Simulation summary

Sr2Cu2In (space group Immm, No. 71) by PET-OMAD-S (machine-learned potential) (remark: without LO-TO splitting) => highest-frequency Γ mode without LO–TO splitting 137 1/cm